Calculations on a random distribution of Nb on the Cu sublattice of copper (Cu) (space group Fm-3m, No. 225) (N_defects/N_sites = 2.9/100) with DFT (PBEsol) yield a typical Nb–Nb NN distance of 3.97 Å, a typical nearest-neighbor distance from Nb to Cu of 2.57 Å and a typical Cu–Cu NN distance of 2.49 Å.
With DD-PBE0 on HSE06 geometries, we obtain for the N_O–V_Mg complex in rock-salt magnesium oxide (charge -1, S = 1, approximately C2v symmetry) (remark: such values missed their lab check; not corrected for spin contamination; values under 150 MHz may be the supercell's) a DSS of 43894 MHz and a magnitude of the spin-spin contribution to the fine-structure parameter E of 125 MHz.
With LAK on r²SCAN geometries, we obtain for an O atom (bonded to 1 In and 2 Ga; 3.03 Å from the defect) at an O vacancy with one H 3.5 Å away (charge -1; as H on metal; the missing O was bonded to 3 In and 1 Ga; the metals nearest to the vacant site are In at 1.6 Å, In at 1.8 Å, In at 2.2 Å, Zn at 3.5 Å and Ga at 3.6 Å) in amorphous InGaZnO4 (remark: such values missed their lab check; a learned potential made the glass; metals trap two of the electrons, and in HSE06 such forms are almost never as stable as charge +1) a ¹⁷O NMR quadrupolar coupling parameter C_Q of 5.83 MHz.
With harmonic transition-state theory on optB88-vdW//rev-vdW-DF2, we obtain for the reaction Rh(CH2CHCHCH2)(Cp)* → Rh(CH2CHCHCH)(Cp)* + H* on Rh(100) (remark: the same calculation in rev-vdW-DF2 missed its lab check on barriers; an adsorbate's ring lies on the surface, and has nearly left its metal; it probably has a faster way to split) a log10(kf/s⁻¹) at 200 °C of 5.8, a log10(kf/s⁻¹) at 300 °C of 7.1, a log10(kf/s⁻¹) at 400 °C of 8.0 and a lg(k_rev/s⁻¹) at 300 °C, site-normalised, unit coverages of 3.7.
With PBE0-D3(BJ)/SMD//B3LYP-D4, we obtain for HF2⁻-mediated Si–N bond breaking in the Si(OH)3-NHSiH3 cluster model of silicon nitride in water (no further explicit waters, etchant at 1 mol/L, associative path) (remark: this method missed its lab check; with so few waters the separated reactants lie too high, so the etchant seems too reactive) a ΔG(separated reactants → reactant complex) at 25 °C of -6.2 kJ mol⁻¹, a relative Gibbs energy of TS1 (Si-F formation, 25 °C, separated reactants taken as zero) of 31.9 kJ mol⁻¹, a ΔG for forming the first intermediate, an adduct, from the separate reactants at 25 °C of 15.1 kJ mol⁻¹, a Gibbs free energy of the second transition state (H transfer) relative to the separated reactants at 25 °C of 41.0 kJ mol⁻¹, a relative Gibbs energy of the adduct INT2 (25 °C, separated reactants as zero) of 10.1 kJ mol⁻¹ and a G(TS3, Si-N breaking) − ΣG(isolated reactants) at 25 °C of 13.9 kJ mol⁻¹.
With DFT (r2SCAN), we obtain for V_O in a TiN(001)/a-Al2O3/TiN(001) stack (N = 8.6×10¹³ cm⁻², 2.0 Å from the electrode's outermost plane at interface 2, site with 2 Al and 1 Ti bonds) (remark: one site in one model; not checked against measurements) an E(O in the electrode on an inner N site, that N displaced towards or into the interface) − E(O at this site) of 5.68 eV.
With r²SCAN with a full core hole, we obtain for an O atom (of a hydroxyl; neighbours Ga at 1.96 Å (which has 5 O), Ga at 1.97 Å (5 O); H at 1.005 Å; 1.01 Å from the defect) at interstitial H (charge +1; as a hydroxyl; nearest metals Ga at 2.3 Å, Ga at 2.4 Å, Ga at 2.5 Å, Ga at 2.6 Å and Ga at 3.4 Å) in amorphous Ga-Zn oxide (Ga:Zn = 5:1) (1 eV broadening, energy scale calibrated to ZnO's measured peak) (remark: such values missed their lab check; a learned potential made the glass; includes a lasting rearrangement of the glass) a position of the 5th of 5 absorption peaks at the O K edge of 546.1 eV.
Calculations on inward diffusion of N at the Ru(10-11) surface (the most weakly bound atom of an adsorbed layer of 4.5 N atoms/nm² (3 per cell), with the others left on the surface, from its most stable site on the surface to that up to 2.15 Å deep) with r²SCAN+rVV10 + harmonic transition-state theory on rescaled rev-vdW-DF2 geometries and vibrations (remark: not checked against measurements) yield a lg(k/s⁻¹) at 200 °C of -6.5, a lg(k/s⁻¹) at 300 °C of -3.1 and a lg(k/s⁻¹) at 400 °C of -0.7.
With RPBE on r²SCAN+rVV10 geometries, we obtain for a T-phase (P4mm) PbTiO3 (001) layer between two grounded Cu (001) contacts (ferroelectric thickness 16 cation layers, lower face TiO2, upper face PbO, fcc copper contacts strained to match it, ideally abrupt interfaces, one domain, P toward the top contact after switching on its own from the opposite direction) (remark: the same calculation in HSE06 missed its lab check; the electrode is strained by up to 8.7%; a band edge is near the Fermi level in r2SCAN+rVV10, so carriers may spill into the film) a Φn (P pointing away from the interface) of 0.79 eV, an electron barrier height for polarization directed toward the interface of 0.13 eV, a Schottky barrier for holes ΦBp (P away from the contact) of 0.96 eV and a hole Schottky barrier height with polarization pointing toward the interface of 1.61 eV.
Calculations on Br trapped at a vacancy of Mo in MoN (space group Pnma) (Br next to 5 Mo and 6 N, host N displaced off the lattice sites, including the vacancy's formation, Br taken from Br2 gas, removed Mo referred to the pure element) with PBEsol on rescaled r²SCAN geometries (remark: not checked against measurements; the defect's cell may have distorted, which slightly raises its energy; the small cell strains the trapped impurity, raising its energy) yield a dissolution energy neglecting zero-point vibrations of 6.70 eV and a ZPE-corrected solution energy (ZPE from r2SCAN) of 6.73 eV.
Calculations on cyclo[CCH(O)CH2CH2CCHCH2CH2]* + O* → cyclo[CCCH2CH2CCH(O)CH2CH2]* + OH* on Ir(100) with RPBE//rev-vdW-DF2 (remark: not checked against measurements) yield a reaction energy for separately adsorbed reactants and products of -0.53 eV.
Calculations on an O atom (bonded to 2 In and 2 Zn; 2.74 Å from the defect) at an O vacancy (charge +2; the missing O was bonded to 2 In and 2 Zn; nearest metals Zn at 2.1 Å, In at 2.3 Å, In at 2.3 Å, Zn at 2.4 Å and Zn at 3.5 Å) in amorphous In-Ga-Zn oxide (In:Ga:Zn = 2:1:3) with HSE06 on r²SCAN geometries (remark: such values missed their lab check; a learned potential made the glass) yield a ¹⁷O NMR quadrupolar coupling parameter C_Q of 2.51 MHz.
Calculations on penetration of atomic oxygen into the silicon-terminated (10-12) surface of TaSi2 (most weakly bound O adatom at a coverage of 9.8 atoms/nm² (10 per cell), the rest remaining adsorbed, from its most stable surface site to its most stable subsurface site within 2.15 Å of the surface) with BEEF-vdW + harmonic transition-state theory on rescaled rev-vdW-DF2 geometries and vibrations (remark: not checked against measurements; metastable, as a structure with one of the layer's atoms under the surface lies lower; a whole plane shifted sideways, so it may depend on the slab's size) yield a lg(k/s⁻¹) at 200 °C of -10.3, a lg(k/s⁻¹) at 300 °C of -6.2 and a lg(k/s⁻¹) at 400 °C of -3.3.
With PBEsol on rescaled r²SCAN geometries, we obtain for a free-standing (110) nanofilm (thickness 1.12 nm) of trimolybdenum silicide (Mo3Si) (space group Pm-3n, No. 223) (13 atomic layers thick, Si-terminated top and bottom, current in the [1-10] direction at 300 K) (remark: not checked against measurements) a ballistic Landauer conductance per width of 6.60 G₀/nm, a ballistic Landauer conductance per cross-sectional area G/A of 0.458 ×10¹⁵ S/m², a per-area ballistic conductance ratio (G/A)/(G/A)_bulk of 0.594 and a relative conductivity σ/σ_bulk (constant-τ approximation, same τ for both) of 0.330.
Calculations on an O atom (bonded to 2 In and 1 Ga; 2.00 Å from the defect) at an O vacancy (charge 0; the missing O was bonded to 2 In and 1 Ga; nearest metals Ga at 1.4 Å, In at 2.1 Å, In at 2.5 Å, Ga at 2.9 Å and Ga at 3.3 Å) in amorphous In-Ga-O with In:Ga = 1:2 with DFT (r2SCAN) (remark: not checked against measurements; a learned potential made the glass; with the core hole its sign may differ) yield an initial-state contribution to the O 1s binding energy shift from the average over O atoms in the defect-free film of -0.32 eV and an O 1s binding energy shift without final-state effects, relative to the same atom in the absence of the defect of 0.41 eV.
Calculations on the F_O–Ga_Al complex in α-alumina (space group R-3c, No. 167) (charge 0, spin 1/2, about C1 symmetry, nucleus: O with 3 Al at 1.82 to 1.94 Å and 1 Ga at 1.93 Å, 1.93 Å from the atom with the most spin) with DD-PBE0 on HSE06 geometries (remark: this charge is never the stable one) yield an isotropic ¹⁷O HFCC of -107 MHz, an electron–nuclear dipolar coupling constant T for ¹⁷O (A∥ = A_iso + 2T) of -13.4 MHz, an e²qQ/h for ¹⁷O of 2.52 MHz and a local spin population from Voronoi analysis of 0.085 electrons.
Calculations on acetylacetone (enol) adsorbed on bare Si(111), with adatoms and rest atoms (2×2) (coverage 0.65 per nm², reacted: split into C5H7O2 (on Si) and H (on Si), 1 O-H bond opened) with HSE06-D3//r²SCAN+rVV10 (remark: the same calculation in r2SCAN+rVV10 missed its lab check; other products may be lower) yield a reactive chemisorption energy, gas-phase reference (negative = exothermic) of -2.67 eV.
Calculations on the fragmentation of surface-bound SiIOCH3 into CH3O and SiI adsorbates on ZrSi2(021) (Si as the terminating layer, unit cell edges c < a < b) with rev-vdW-DF2 (remark: not checked against measurements) yield a reaction energy for separately adsorbed reactants and products of -0.79 eV.
Calculations on an O vacancy with added N near the interface of SiO2 on Si0.75Ge0.25(001) strained to Si (in the Si0.75Ge0.25, 0.3 Å away from interface 1) with HISS (remark: one site in one model; shallow levels aren't counted; the defect moves or rebonds away from this site) yield a lowest-energy charge state with the Fermi level at the Si0.75Ge0.25 valence band edge of 1 e and a stable charge q at the Si0.75Ge0.25 conduction-band edge Fermi level position of -1 e.
With DFT (r2SCAN), we obtain for Mn_Zr in baddeleyite (zirconia) (spin magnetic moments of 3 and 4 μB in charge states 0 and -1, respectively) (remark: such energies were too low in their lab check) a classical (Franck-Condon) emission energy for radiative electron capture at charge 0 of 1.15 eV and a vertical defect-to-conduction-band transition energy, initial charge -1 of 3.50 eV.
With r²SCAN+rVV10, we obtain for the reaction Hf-O + H2 → Hf-H + H-O of one molecule with one Hf-O bond in amorphous HfAl2O5 (at one 2.11 Å bond picked as typical, with the attacked Hf bonded to 8 O, and the leaving O to 2 Al and 1 Hf at angles of 106° and 113° to the bond, at the transition state) (remark: a learned potential made the glass; other bonds change too; the attacked bond doesn't fully break) a partial-Hessian imaginary frequency (remaining host atoms fixed) of 263 cm⁻¹, a d(Hf–O) between the attacked and leaving atoms of 2.35 Å, an internuclear distance r between the target hafnium and the molecule's hydrogen atom that attacks it of 1.90 Å, a r(attacking H···transferred H) of 1.09 Å and a distance between the leaving O and the transferred H of 1.13 Å.
With DD-PBE0 on HSE06 geometries, we obtain for the Y_Hf–H_i complex in zircon-type hafnium silicate (charge -1, spin 1/2, about C1 symmetry, nucleus: Si with 4 O at 1.62 to 1.65 Å, 1.87 Å from the atom with the most spin) (remark: this charge is never the stable one) a local spin population from Voronoi analysis of 0.001 electrons.
With PBEsol ΔSCF on HSE06 geometries, we obtain for a Hf atom (bonded to 6 O at 1.96 to 2.33 Å; 2.3 Å from the defect's centre; 0.6 Å into the amorphous HfO2 from the interface) at an O vacancy (charge 0; 1.3 Å into the amorphous In2O3 from the interface) in a stack of amorphous HfO2 on amorphous In2O3 (remark: atoms' shifts narrowly missed their lab check; one small model of the interface; the frozen core made Hf's shifts 21% too large in test molecules) a Hf 4f binding energy shift with respect to the same atom without the defect of 0.00 eV, a Hf 4f ΔBE, initial-state part (with defect minus without, same atom) of 0.22 eV and a final-state component of the Hf 4f CLS vs. the same atom in the defect-free cell of -0.22 eV.
Calculations on a B atom (bonded to 3 C, and to Si and Ni of the surface) of intact adsorbed BMe3 on bare NiSi(010), in the setting Pnma, whose b is the shortest axis (coverage 0.89 per nm²) with r²SCAN on r²SCAN+rVV10 geometries (remark: the thin slab distorts; the surface is metastable, as it has a lower form) yield a Bader charge on B in the ground state of 1.51 e, a net Bader charge of the core-ionized boron atom, core-hole charge included of -0.28 e and a number of electrons gained by the adsorbate on core-hole formation from Bader analysis, which overestimates the charge transfer of 1.00.
Calculations on the Zr_Hf–Zr_Hf complex in monoclinic hafnium oxide (space group P21/c, No. 14) (charge -1, spin 1/2, about C1 symmetry, nucleus: Zr with 7 O at 2.10 to 2.27 Å, part of the defect, 3.29 Å from the atom with the most spin) with r²SCAN on HSE06 geometries (remark: not checked against measurements) yield a quadrupolar coupling constant of ⁹¹Zr of -17.3 MHz.
Calculations on the Y_Al–Zn_Al complex in w-aluminum nitride (charge +1, spin 1, about C1 symmetry, nucleus: Al with 4 N at 1.87 to 1.91 Å, 4.61 Å from the atom with the most spin) with PBEsol on HSE06 geometries (remark: the isotropic part lacks core polarization) yield a ²⁷Al Fermi contact coupling A_iso of -7.47 MHz and a ²⁷Al anisotropic hyperfine constant b (A∥ = a + 2b) of 0.33 MHz.
Calculations on the gas-phase ion-pair formation e⁻ + Mg(NMe2)2 → Mg(NMe2)⁻ + NMe2⁺ (rearranged) + e⁻ with CCSD(T)//ωB97X-D3(BJ) (remark: not checked against measurements) yield an Eth (thermochemical, 0 K) of 7.48 eV.
Calculations on Ruddlesden-Popper Sr5Ti4O13 with 1 La_Sr + 1 Sc_Ti in a supercell of 2 formula units (lowest-energy ordering found, relaxed to zero stress, SG P1, in-plane axes of the ideal Ruddlesden-Popper cell labeled a ≤ b) with PBEsol on r²SCAN+rVV10 geometries (remark: not checked against measurements) yield an average strontium Born charge along a of 2.47 e, an avg. Sr Born effective charge (BEC, bb component) of 2.46 e, a mean Z*cc(Sr) of 2.71 e, an average lanthanum Born charge along a of 4.01 e, an avg. La Born effective charge (BEC, bb component) of 4.26 e and a mean Z*cc(La) of 4.16 e.
With PBE0-D3(BJ)/SMD//B3LYP-D4, we obtain for the aqueous cleavage of the Mo-O bond of MoO2(OH)-OMoO2OH (a cluster model of MoO3) by oxalic acid (microsolvated by 3 extra waters, 1 mol/L etchant, metal binds the entering ligand first) (remark: this method missed its lab check; includes the metal's uptake of water; the metal may hold too few waters; forms with a further bridge, which can be much lower, were left out) a ΔG(separated reactants → reactant complex) at 25 °C of 19.5 kJ mol⁻¹, a relative Gibbs energy of TS1 (Mo-O formation, 25 °C, separated reactants taken as zero) of 38.4 kJ mol⁻¹, a ΔG of the first intermediate (bond unbroken, new non-aqua ligand on the metal) vs. separated reactants at 25 °C of -5.2 kJ mol⁻¹, a relative free energy of the bond-intact second intermediate bearing a new non-aqua ligand on the metal (25 °C, sum of isolated reactants set to zero) of -10.4 kJ mol⁻¹, a G(TS3, Mo-O breaking) − ΣG(isolated reactants) at 25 °C of 20.0 kJ mol⁻¹ and a Gibbs free energy change from the separated reactants to the product complex at 25 °C of -2.3 kJ mol⁻¹.
With rev-vdW-DF2, we obtain for SiHCl3(ads) → SiHCl2(ads) + Cl(ads) on NbSi2(10-12) (Si termination, I precoverage 5.2 nm⁻²) (slab area 1.53 × 10⁻¹⁴ cm² per cell) (remark: not checked against measurements; the surface itself rearranges) a reaction energy for separately adsorbed reactants and products of -0.51 eV.
With harmonic transition-state theory on RPBE//rev-vdW-DF2, we obtain for the surface step SiH4* + F* → SiH3* + HF* on Si-terminated tetragonal MoSi2(112) with 16.9 F per nm² already adsorbed (slab area 1.24 × 10⁻¹⁴ cm² per cell) (remark: the surface itself rearranges; the layer rearranges into a higher form than its reference, and a lower one may exist; the layer has a lower arrangement that the search missed; the layer rearranges into a lower form than its reference; may include a further rebuilding of the surface; the barrier may be too low, as DFT didn't follow the whole path) a lg(k_rev/s⁻¹) at 300 °C, site-normalised, unit coverages of 1.8.
Calculations on Ge dangling-bond defect of the Ge_2O≡Ge type near the interface of GeO2 on Ge(001) (0.9 Å into the Ge from interface 1, total charge 0, reaction: Ge• + HF → Ge-F + H) with LC-ωPBE (remark: one path at one site in one model; the path dips below its end; not checked against measurements) yield a reaction energy, ΔE of 1.30 eV.